Computed values

gas-phase reaction AsF3 + H2O → AsF2(OH) + HF / PBE0-D3(BJ) (remark: not checked against measurements) / reaction enthalpy change, ΔH$_{rxn}$ (298 K) 15.8 kJ/mol / molar reaction entropy Δ_rS_m at 298 K and 1 bar 1 J/(mol K)